At the HSE06 hybrid DFT level, the (001) surface of Sr2MgMoO6 (I4/m) (ending in MgMoO4 over Sr2O2, from the bulk band edges) shows an ionization energy of 7.0 eV.

According to HSE06 hybrid DFT, the (1 0 1) surface of Sr4As2O (I4/mmm) (Sr termination above As, from the bulk band edges) has an ionization energy of 2.8 eV.

At the HSE06 hybrid DFT level, the (0 1 0) surface of distorted perovskite SrHfS3 (S termination above Hf, from the bulk band edges) shows an ionization energy of 6.9 eV.

At the r2SCAN meta-GGA level, the (110) surface of K2Be(SeO4)2·2H2O (P21/c) (ending in OH (out of O3H3) over H (out of SeH), O (out of O2H), OH (out of O2H), Se (out of SeH), O2H2 (out of O3H3) and 2 O, from the bulk band edges) shows an ionization energy of 7.6 eV.

According to r2SCAN meta-GGA, the (0 1 0) surface of NaPr2OsO6 (P21/c) (O termination above O and Pr, from the bulk band edges) (remark: 4f levels left out) has an ionization energy of 5.0 eV.

According to r2SCAN+rVV10, the (0001) surface of La2TeS2 (P-3m1) (S termination above La, from the bulk band edges) has an ionization energy of 5.9 eV.

At the r2SCAN+rVV10 level, the (11-20) surface of Cd5Te4S (R3m) (ending in Cd5Te4S over Cd5Te4S, from the bulk band edges) shows an ionization energy of 5.4 eV.

At the HSE06 hybrid DFT level, the (1 1 4) surface of AgIn3P2Te2 (P-4m2) (In termination above PTe, from the bulk band edges) shows an ionization energy of 5.2 eV.

At the HSE06 hybrid DFT level, the (1 3 2) surface of Mg4MnTe4Se (I-4) (Mg termination above Mg2MnTe4Se, from the bulk band edges) shows an ionization energy of 6.3 eV.

At the HSE06 hybrid DFT level, the (0 1 0) surface of BaSe2O5 (P21/c) (O termination above Ba, from the bulk band edges) shows an ionization energy of 7.0 eV.

According to r2SCAN meta-GGA, the (1 0 0) surface of Y2(CN2)3 (C2/m) (N termination above C, from the bulk band edges) has an ionization energy of 5.8 eV.

At the r2SCAN+rVV10 level, the (0 1 0) surface of C12H10MgO5S (C2/c) (2 H termination above C2H2, from the bulk band edges) shows an ionization energy of 4.8 eV.

At the r2SCAN+rVV10 level, the (1 -1 1) surface of Au2SnF8 (P-1) (F termination above F and AuF, from the bulk band edges) shows an ionization energy of 9.0 eV.

According to r2SCAN meta-GGA, the (1 0 0) surface of Ba2Si3O8 (P21) (O termination above Ba, from the bulk band edges) has an ionization energy of 6.4 eV.

According to HSE06 hybrid DFT, the (0 0 1) surface of AsSe2 (C2) (Se termination above Se and As, from the bulk band edges) has an ionization energy of 5.5 eV.

At the HSE06 hybrid DFT level, the (1 0 1) surface of RbMnF4·H2O (C2/c) (Rb termination above FH, from the bulk band edges) shows an ionization energy of 7.0 eV.